Calculated properties

Calculations on the gas-phase ion-pair formation e⁻ + Mo(iPrCp)H2 → MoH2⁺ (rearranged) + iPrCp⁻ + e⁻ with B2GP-PLYP-D3(BJ)//ωB97X-D3(BJ) (remark: not checked against measurements) yield a reaction threshold energy from thermochemistry at 0 K of 8.87 eV. Calculations on the gas-phase ion-pair formation e⁻ + NbOCl2 → NbCl2⁺ + O⁻ + e⁻ with PBE0-D3(BJ)//ωB97X-D3(BJ) (remark: not checked against measurements) yield a reaction threshold energy from thermochemistry at 0 K of 13.79 eV. Calculations on dissociative electron attachment to gas-phase SnO(OH) forming OH⁻ and SnO with CCSD(T)//ωB97X-D3(BJ) (remark: not checked against measurements) yield a reaction threshold energy from thermochemistry at 0 K of -0.04 eV. Calculations on the gas-phase dissociative ionization e⁻ + SiCl3(OCH2CF3) → SiCl2(OCH2CF3) + Cl⁺ + 2 e⁻ with PBE0-D3(BJ)//ωB97X-D3(BJ) (remark: not checked against measurements) yield a reaction threshold energy from thermochemistry at 0 K of 17.64 eV. With ωB97M-V//ωB97X-D3(BJ), we obtain for the gas-phase ion-pair formation e⁻ + ScCl3(NHMe2) → ScCl3⁻ + HNMe2⁺ + e⁻ (remark: not checked against measurements) a reaction threshold energy from thermochemistry at 0 K of 8.07 eV. With ωB97M-V//ωB97X-D3(BJ), we obtain for the gas-phase dissociative electron attachment e⁻ + Rh(MeCp) → Rh + MeCp⁻ (remark: not checked against measurements; a ground state's spin is unsure; an atom's spin-orbit lowering may be too small) a reaction threshold energy from thermochemistry at 0 K of 1.59 eV. Calculations on the Si(SiCl₃) + Cl⁻ channel of DEA to gaseous Si(SiCl₃)Cl with CCSD(T)//ωB97X-D3(BJ) (remark: not checked against measurements) yield a reaction threshold energy from thermochemistry at 0 K of 0.67 eV. With ωB97M-V//ωB97X-D3(BJ), we obtain for the gas-phase dissociative electron attachment e⁻ + GeMe3F → GeMe3⁻ + F (remark: not checked against measurements) a reaction threshold energy from thermochemistry at 0 K of 4.54 eV. Calculations on the gas-phase dissociative electron attachment e⁻ + GaCl2(SMe) → GaCl2⁻ + SMe with ωB97M-V//ωB97X-D3(BJ) (remark: not checked against measurements) yield a reaction threshold energy from thermochemistry at 0 K of 0.13 eV. Calculations on the gas-phase ion-pair formation e⁻ + GeMe2I → GeMe2⁺ + I⁻ + e⁻ with PBE0-D3(BJ)//ωB97X-D3(BJ) (remark: not checked against measurements) yield a reaction threshold energy from thermochemistry at 0 K of 6.85 eV. With B2GP-PLYP-D3(BJ)//ωB97X-D3(BJ), we obtain for the SiFBr + I⁺ + 2e⁻ channel in the electron ionization of gas-phase SiFBrI (remark: not checked against measurements) a reaction threshold energy from thermochemistry at 0 K of 11.64 eV. With CCSD(T)//ωB97X-D3(BJ), we obtain for the gas-phase ion-pair formation e⁻ + CH2=CMeCOOMe → CH3OCO⁻ + CH3CCH2⁺ + e⁻ (parent molecule: methyl methacrylate) (remark: not checked against measurements) a reaction threshold energy from thermochemistry at 0 K of 10.60 eV. Calculations on the gas-phase dissociative electron attachment e⁻ + TiH3Cl → TiH3 + Cl⁻ with ωB97M-V//ωB97X-D3(BJ) (remark: not checked against measurements) yield a reaction threshold energy from thermochemistry at 0 K of 0.75 eV. With r²SCAN-D4//ωB97X-D3(BJ), we obtain for the gas-phase electron-impact dissociative ionization BaBr + e⁻ → Ba⁺ + Br + 2e⁻ (remark: not checked against measurements) a reaction threshold energy from thermochemistry at 0 K of 9.38 eV. Calculations on the gas-phase dissociative ionization e⁻ + Pt(C2H4)(CO)2 → Pt(CO)2 + C2H4⁺ + 2 e⁻ with B2GP-PLYP-D3(BJ)//ωB97X-D3(BJ) (remark: not checked against measurements) yield a reaction threshold energy from thermochemistry at 0 K of 11.42 eV. With ωB97M-V//ωB97X-D3(BJ), we obtain for the gas-phase dissociative ionization e⁻ + ZnH(NMe2) → Zn(NMe2)⁺ + H + 2 e⁻ (remark: not checked against measurements) a reaction threshold energy from thermochemistry at 0 K of 10.79 eV. Calculations on the gas-phase dissociative ionization e⁻ + HfCpMe2 → HfCpMe⁺ + CH3 + 2 e⁻ with B2GP-PLYP-D3(BJ)//ωB97X-D3(BJ) (remark: not checked against measurements) yield a reaction threshold energy from thermochemistry at 0 K of 9.10 eV. Calculations on the gas-phase dissociative electron attachment e⁻ + CF2CFCF2 → CF2=C=CF2⁻ + F (parent molecule: pentafluoroallyl radical) with CCSD(T)//ωB97X-D3(BJ) (remark: not checked against measurements) yield a reaction threshold energy from thermochemistry at 0 K of 2.11 eV. Calculations on the gas-phase dissociative electron attachment e⁻ + Ta(NtBu)Cl3 → TaCl3⁻ + NtBu with r²SCAN-D4//ωB97X-D3(BJ) (remark: not checked against measurements; a ground state's spin is unsure) yield a reaction threshold energy from thermochemistry at 0 K of 4.85 eV. With B2GP-PLYP-D3(BJ)//ωB97X-D3(BJ), we obtain for the gas-phase ion-pair formation e⁻ + Hf(MeCp)2(OMe) → Hf(MeCp)2⁺ + OCH3⁻ + e⁻ (remark: not checked against measurements) a reaction threshold energy from thermochemistry at 0 K of 8.82 eV. With B2GP-PLYP-D3(BJ)//ωB97X-D3(BJ), we obtain for the gas-phase dissociative electron attachment e⁻ + HiPr-amd → (CH3)2CHNHC(CH3)NC(CH3)2⁻ + H (parent molecule: N,N'-diisopropylacetamidine) (remark: not checked against measurements) a reaction threshold energy from thermochemistry at 0 K of 3.59 eV. With B2GP-PLYP-D3(BJ)//ωB97X-D3(BJ), we obtain for the gas-phase dissociative ionization e⁻ + RuI(CO)3 → Ru(CO)3⁺ + I + 2 e⁻ (remark: not checked against measurements) a reaction threshold energy from thermochemistry at 0 K of 10.13 eV. With r²SCAN-D4//ωB97X-D3(BJ), we obtain for the gas-phase dissociative electron attachment e⁻ + TiCpH2 → TiCpH + H⁻ (remark: not checked against measurements) a reaction threshold energy from thermochemistry at 0 K of 1.77 eV. Calculations on the gas-phase dissociative electron attachment e⁻ + IrCp(CO)(NCMe) → Ir(CO)(NCMe)⁻ + Cp (NCMe: acetonitrile) with PBE0-D3(BJ)//ωB97X-D3(BJ) (remark: not checked against measurements; a ground state's spin is unsure) yield a reaction threshold energy from thermochemistry at 0 K of 2.57 eV. Calculations on the ReO + Br⁻ channel of DEA to gaseous ReOBr with PBE0-D3(BJ)//ωB97X-D3(BJ) (remark: not checked against measurements; a ground state's spin is unsure; lacks the spin-orbit correction) yield a reaction threshold energy from thermochemistry at 0 K of 0.78 eV. With B2GP-PLYP-D3(BJ)//ωB97X-D3(BJ), we obtain for the gas-phase reaction e + GeCl₃(OAc) → OAc⁺ + GeCl₃⁻ + e (ion-pair formation, rearranged cation) (remark: not checked against measurements) a reaction threshold energy from thermochemistry at 0 K of 7.61 eV. Calculations on the gas-phase dissociative electron attachment e⁻ + Rh(C5Me5)(C2H4) → Rh(C5Me5)⁻ + C2H4 with PBE0-D3(BJ)//ωB97X-D3(BJ) (remark: not checked against measurements) yield a reaction threshold energy from thermochemistry at 0 K of 1.50 eV. With B2GP-PLYP-D3(BJ)//ωB97X-D3(BJ), we obtain for the gas-phase dissociative electron attachment e⁻ + BH3(NCMe) → BH2(NCMe) + H⁻ (NCMe: acetonitrile) (remark: not checked against measurements) a reaction threshold energy from thermochemistry at 0 K of 2.66 eV. Calculations on the gas-phase ion-pair formation e⁻ + Ti(NEt2) → Ti⁻ + NEt2⁺ (rearranged) + e⁻ with B2GP-PLYP-D3(BJ)//ωB97X-D3(BJ) (remark: not checked against measurements; a ground state's spin is unsure; an electronic state is unsure) yield a reaction threshold energy from thermochemistry at 0 K of 7.91 eV. Calculations on the gas-phase dissociative ionization e⁻ + AlF3(NHMe2) → AlF3 + HNMe2⁺ + 2 e⁻ with CCSD(T)//ωB97X-D3(BJ) (remark: not checked against measurements) yield a reaction threshold energy from thermochemistry at 0 K of 10.23 eV. Calculations on the gas-phase ion-pair formation e⁻ + BMe2I → BMeI⁺ + CH3⁻ + e⁻ with r²SCAN-D4//ωB97X-D3(BJ) (remark: not checked against measurements) yield a reaction threshold energy from thermochemistry at 0 K of 10.84 eV. Calculations on the gas-phase dissociative ionization e⁻ + Sb(NMe2)3 → Sb(NMe2)2 + NMe2⁺ + 2 e⁻ with ωB97M-V//ωB97X-D3(BJ) (remark: not checked against measurements; a ground state's spin is unsure; the ion is taken intact, though it has a lower isomer) yield a reaction threshold energy from thermochemistry at 0 K of 11.15 eV.